compound; symmetry; case; functional; remark; result
gas-phase reaction P(NiPr2)3 → P(NiPr2)2 + NiPr2; -; -; PBE0-D3(BJ); -; "R(P-N_LG) in the reactant, LG = leaving group 1.710 angstrom; Wiberg-Mayer bond order to the leaving group (total) 0.90; k_rel (relaxed force constant) of the bond undergoing dissociation 341 N/m; net charge on the dissociating ligand in the undissociated reactant from Bader analysis -0.71 e; non-ZPE-corrected dissociation energy to fragments in their unrelaxed geometries 295 kJ/mol"
wurtzite GaN; P63mc; Si on Ga's site next to interstitial H, charge 0, Cs symmetry, local vibrational mode: the 6th highest of 11, mostly of atoms other than the defect's H and Si; r²SCAN; may lie within the host's longitudinal optical band; ν_harm 752 cm⁻¹
amorphous indium gallium zinc oxide with an atomic ratio of In:Ga:Zn = 2:1:2; -; "O atom (bonded to 2 In and 2 Zn; 3.67 Å from the defect) (the higher in coupling of 2 such) at interstitial H (charge -1; as H on metal; nearest metals Zn at 1.6 Å, In at 2.0 Å, Zn at 2.8 Å, Zn at 3.5 Å and Zn at 3.6 Å)"; r²SCAN; "such values missed their lab check; a learned potential made the glass; usually not the lowest form at this charge"; "C_Q (e²qQ/h) of ¹⁷O 3.53 MHz; electric field gradient asymmetry parameter 0.59"
TaHF3 + F channel of gas-phase TaHF4 dissociation; -; -; ωB97M-V//ωB97X-D3(BJ); not checked against measurements; bond strength (BDE, 0 K) 6.01 eV
4H-silicon carbide; -; Er dopant on a Si site, Wyckoff 2a, coordination shell 4 × C, mean distance 1.88 Å, μ − μ(element) = 0 eV for Er and 0 eV for Si; r²SCAN with HSE06 band edges; "not converged with the cell's size; the guest's 4f shell is frozen; not checked against measurements"; "charge-state +1 formation energy (EF at the VB maximum) 3.39 eV; charge-state 0 formation energy (EF at the VB maximum) 3.88 eV; charge-state -1 formation energy (EF at the VB maximum) 4.79 eV; formation energy for EF in the middle of the band gap 3.22 eV"
Sr-substituted polar orthorhombic HfO2 with Sr on 6.25% of cation sites and 3.12% of the O sites vacant to compensate it; -; (111)-oriented film, ε = +2% (biaxial), one Hf30Sr2O62 special quasirandom structure, monodomain, x1 along the long cell axis, x3 along P referenced to fluorite; LDA; "not checked against measurements; the polar phase is strongly distorted"; "piezoelectric coefficient e33 -1.01 C/m2; piezoelectric coefficient e31 -0.95 C/m2; piezoelectric coefficient e32 -1.46 C/m2; piezoelectric coefficient e15 -0.09 C/m2; piezoelectric coefficient e24 0.52 C/m2"
PF3 on Mo(110); -; supercell area of 1.12 nm²; optB88-vdW//rev-vdW-DF2; -; coverage-averaged adsorption energy at 6.2/nm², per adsorbate, negative when stable -1.26 eV
m-hafnium oxide; -; F interstitial, total magnetic moment 1 μB for q = 0 and 0 μB for q = -1, metastable configuration at q = 0; r²SCAN; -; "configuration coordinate displacement ΔQ for the 0/-1 transition 3.23 amu^½ Å; largest atom displacement on changing charge state, 0/-1 0.24 angstrom"
amorphous InGaZnO4 surface at a coverage of 6.9 OH per nm²; -; "surface Ga atom (bonded to 4 O, and to N of the adsorbate; 0.8 Å below the adsorbate-free surface's top heavy atom) beside intact adsorbed Ti(NMe2)4, adsorbed at an areal density of 0.86/nm²"; PBEsol ΔSCF on r²SCAN+rVV10 geometries; "its lab check passed, but had no case like this; one small patch, and a learned potential made the glass; the surface is metastable, as it has a lower form; its calibration, in a metal, may not carry over"; Ga 2p3/2 XPS peak position on a binding-energy scale zeroed at the adsorbate-free surface's vacuum level and calibrated with one measured line 1121.46 eV
silicon; -; substitutional Ni impurity, most favourable atomic arrangement for each defect charge; HSE; the spin is unsure; "(-1/-2) charge transition level above the VBM at -1.5% hydrostatic volume change 1.052 eV; (-1/-2) charge transition level above the VBM at +1.5% hydrostatic volume change 1.007 eV; CTL (-1/-2) from the valence band edge at -1% strain, [110] uniaxial loading, most favourable orientation 0.992 eV; CTL (-1/-2) from the valence band edge at +1% strain, [110] uniaxial loading, most favourable orientation 1.019 eV"
amorphous SiO2 of ordinary density, built by bond switching; -; one H2 molecule; transition-state theory on rev-vdW-DF2 on r²SCAN+rVV10 geometries; "the same calculation in r2SCAN+rVV10 missed its lab check on average over such films; the glass is a bond-switching model; uncertain by an order of magnitude or more; this model of silica is too open, and so too permeable; in some cells what the saddle joins is unconfirmed"; "log10 of the permeability coefficient in mol/(m·s·Pa) at infinite dilution and 25 °C, median over 5 simulation cells -17.6; log10 of the permeability coefficient in mol/(m·s·Pa) at infinite dilution and 200 °C, median over 5 simulation cells -15.9; log10 of the permeability coefficient in mol/(m·s·Pa) at infinite dilution and 400 °C, median over 5 simulation cells -15.0; log10 of the permeability coefficient in mol/(m·s·Pa) at infinite dilution and 900 °C, median over 5 simulation cells -14.0"
single Ni-for-Si substitution in the terminating Si plane of Mo3Si(110); -; -; BEEF-vdW on rescaled rev-vdW-DF2 geometries; the same calculation in rev-vdW-DF2 missed its lab check on pure metals; "formation energy of substitutional Ni with respect to elemental solid Si and ferromagnetic bulk Ni 1.76 eV; energy of segregation from the corresponding site 3.2 Å deep to this site (negative if favorable) 0.64 eV"
amorphous indium gallium zinc oxide with an atomic ratio of In:Ga:Zn = 3:1:1; -; O atom (bonded to 4 In at 2.12 to 2.38 Å), quenched sample no. 3, free of defects; HSE06 on r²SCAN geometries; "such values missed their lab check; a learned potential made the glass"; C_Q (e²qQ/h) of ¹⁷O 3.15 MHz
β-silicon nitride; -; C dopant on a Si site paired with a C dopant on a N site, charge +1, C1 symmetry, local vibrational mode: the 3rd highest of 4, in a phonon gap; r²SCAN; "its lab check passed, but had no case like this; the structure may be metastable in r2SCAN; less sure, as it changed much in a smaller cell; may lie within the host's longitudinal optical band"; "ν_harm 774 cm⁻¹; harmonic frequency with both ¹²C atoms of the defect replaced by ¹³C 766 cm⁻¹"
wurtzite ZnO doped with 25% Be on the cation sites; -; (0001) film, +1% biaxial strain, one Zn36Be12O48 SQS; LDA; not checked against measurements; "lattice parameter a 3.085 angstrom; c-axis lattice constant 4.892 angstrom"
free pair of neutral potassium and xenon atoms; -; lowest state found, head-on (180° c.m. scattering), c.m. energies; scalar-relativistic CCSD(T); not checked against measurements; "distance of closest approach r0 at E = 1 eV 2.710 angstrom; distance of closest approach r0 at E = 3 eV 2.361 angstrom; distance of closest approach r0 at E = 10 eV 1.967 angstrom; distance of closest approach r0 at E = 30 eV 1.590 angstrom; distance of closest approach r0 at E = 100 eV 1.197 angstrom; distance of closest approach r0 at E = 300 eV 0.882 angstrom"
reaction Hf(N(CH3)2)* → Hf(CH3NCH2)* + H* on Hf/N-terminated HfN(100); -; -; harmonic transition-state theory on r²SCAN+rVV10//rev-vdW-DF2; "the same calculation in rev-vdW-DF2 missed its lab check on barriers; the program warned about an electronic state; the barrier may be too low, as DFT didn't follow the whole path"; "log10 of the forward rate coefficient in s⁻¹ at 200 °C 7.9; log10 of the forward rate coefficient in s⁻¹ at 300 °C 8.8; log10 of the forward rate coefficient in s⁻¹ at 400 °C 9.4; log10 of the site-normalized backward rate constant in s⁻¹ at unit coverages, 300 °C 5.0"
bare Ru(0001) slab; -; "reaction RuO4 → RuO3* + O* at a full inhibitor layer of CF3COOH (bound by CF3COOH → C2O2F3* + ½ H2; 6.3 per nm²), less one molecule per cell,, 1.57 nm² slab cell, gas phase at 10 Pa"; transition-state theory on rev-vdW-DF2//r²SCAN+rVV10; "not checked against measurements; from a constrained structure, not a true saddle; the inhibitors move aside, over an unknown barrier; the rate leaves out the wait in a deeper state, so may be far too fast; the top may be a constrained point on the way into the layer; with estimated vibrations"; "common logarithm of the net per-site reaction rate in s⁻¹ at 150 °C, competition from other reactions ignored -11.4; common logarithm of the net per-site reaction rate in s⁻¹ at 250 °C, competition from other reactions ignored -9.1; common logarithm of the net per-site reaction rate in s⁻¹ at 350 °C, competition from other reactions ignored -7.5"
Mo3Al; Pm-3n, cubic; one F atom captured by the Al monovacancy, F coordinated by 5 Mo, vacancy formation energy included, F from HF releasing H2, removed Al referenced to elemental Al; r²SCAN; not checked against measurements; "energy of solution ΔE_sol (ZPE not included) 5.10 eV; ZPE-corrected solution energy 5.05 eV"
dinickel silicide; Pnma, orthorhombic; Ni–Si vacancy pair; RPBE + transition-state theory with r²SCAN vibrations; "the same calculation in r2SCAN missed its lab check on diffusion in compounds; a lower path may exist"; lg D of the migrating defect in the [010] direction (b axis), D in cm² s⁻¹, 300 °C -10.8
monoclinic HfO2(010) film with W(110) top and bottom electrodes and 5.6 × 10¹⁴ cm⁻² of extra oxygen; -; "W atom (bonded to 1 O at 2.41 Å, 8 W at 2.57 to 3.22 Å and 1 Al at 2.69 Å; bonded to the added Al; in the electrode's outer plane) at Al on W's site (in the electrode's outer plane) in a stack"; PBEsol ΔSCF on r²SCAN geometries; "atoms' shifts narrowly missed their lab check; one small model of the interface"; "defect-induced shift in the W 4f binding energy of the same atom -0.25 eV; W 4f core-level shift in the initial-state approximation, with respect to the same atom in the absence of the defect -0.21 eV; final-state term of ΔEB(W 4f) relative to the same atom in the defect-free model -0.04 eV"
O2 on Cl-precovered Rh(111) (6.0 Cl/nm²); -; supercell area of 1.01 nm²; rev-vdW-DF2; this method missed its lab check on clean surfaces; adsorption energy E_ads (negative = bound) -1.28 eV
In-Ga-O in the amorphous phase (In:Ga at. ratio 3:1); -; "In atom (bonded to 6 O; 2.87 Å from the defect) at interstitial H (charge -1; as a hydroxyl; nearest metals In at 2.6 Å, Ga at 2.8 Å, Ga at 2.8 Å, In at 2.9 Å and Ga at 3.0 Å)"; HSE06 on r²SCAN geometries; "such values missed their lab check, which had only other elements; a learned potential made the glass; it may ionize in a larger cell; metals trap two of the electrons, and in HSE06 such forms are almost never as stable as charge +1"; C_Q(¹¹⁵In) 139 MHz
the gas-phase reaction SiCl3OH → SiCl2OH + Cl; -; -; CCSD(T)//PBE0-D3(BJ); not checked against measurements; enthalpy of reaction at 298 K 464.6 kJ/mol
gas-phase reaction AlI3 → AlI2 + I; -; -; r²SCAN-D4//PBE0-D3(BJ); not checked against measurements; enthalpy of reaction at 298 K 309.1 kJ/mol
hafnium disilicide; Cmcm, orthorhombic; (010) cleavage, C49 structure, axes c < a < b, cut between atomic planes 1.55 Å apart, with Si outermost on both sides; PBEsol on rescaled r²SCAN geometries; not checked against measurements; "relaxed work of separation W_sep in the 1×1 surface cell (both surfaces combined) 3.82 J m-2; rigid W_sep (both faces together, unrelaxed) 3.98 J m-2; peak cohesive stress in unrelaxed cleavage, approximated by the stress at r2SCAN's peak-stress opening 29.3 GPa"
a-WO3 with 4.1 OH/nm² (W native oxide model); -; reaction H2 → H* + H*, surface cell area 1.46 nm²; r²SCAN+rVV10; one patch of a glass that a learned potential made; "net Bader charge of the reacting O atom at the TS -1.19 e; net Bader charge of the reacting W atom at the TS 2.91 e"
the reaction SiF3N(CH3)2* → SiF2N(CH3)2* + F* on Si-terminated tetragonal MoSi2(112); -; -; rev-vdW-DF2; -; "breaking Si-F bond distance at the TS 1.88 angstrom; imaginary frequency of the transition state (magnitude, rigid slab) 93 cm⁻¹; net adsorbate charge at the transition state from Bader analysis -0.90 e; ZPVE correction to the forward barrier height -0.03 eV"
amorphous Al2O3 with 7.2 OH per nm²; -; "reaction O-H* + MoOCl4 → O-MoOCl3* + HCl at a full inhibitor layer of butylphosphonic acid (bound by BuPO3H2 + OH* → PC4H10O3* + H2O; 5.4 per nm²), less one molecule per cell,, 1.11 nm² cell"; optB88-vdW//r²SCAN+rVV10; "not checked against measurements; from a constrained structure, not a true saddle; one patch of a glass that a learned potential made; the reference layer relaxed to a lower form; the slab has a lower form; the true top may be higher"; "transition-state level, with the zero of energy at the separated reactants 0.88 eV; transition-state energy relative to the adsorbed state 1.99 eV; change in transition-state energy on inhibition, inhibited minus uninhibited, most favourable site on each surface 2.08 eV"
Si3N4 on the polar faces of Al0.25Ga0.75N; -; "Si atom (bonded to 3 N at 1.81 to 1.83 Å and 1 Si at 2.44 Å; 1.8 Å from the defect's centre; 1.2 Å into the amorphous Si3N4 from the interface at the N face (000-1) of Al0.25Ga0.75N) at an N vacancy (charge -1; 1.8 Å into the amorphous Si3N4 from the interface at the N face (000-1) of Al0.25Ga0.75N) in a stack"; PBEsol ΔSCF on HSE06 geometries; "atoms' shifts narrowly missed their lab check; one small model of the interface; the frozen core made Si's shifts 12% too large in test molecules"; "defect-induced shift in the Si 2p binding energy of the same atom -1.11 eV; Si 2p core-level shift in the initial-state approximation, with respect to the same atom in the absence of the defect -0.77 eV; final-state term of ΔEB(Si 2p) relative to the same atom in the defect-free model -0.34 eV"
gaseous Mo(CF3)Cl5⁺; -; doublet, rearranged, cation of: pentachloro(trifluoromethyl)molybdenum; ωB97X-D3(BJ); -; E_ZPE 0.607 eV
La-doped wurtzite AlN with La on 25% of cation sites, filling adjacent (0001) planes one after another; -; Al36La12N48 cell at zero stress, most favorable ferroelectric switching path found without constraints in 48 formula units; r²SCAN+rVV10; -; "cell volume per cation at the saddle point 24.73 Å³; ratio of lattice constants c/a at the transition state 1.714; calculated band gap (at the transition state) 1.70 eV"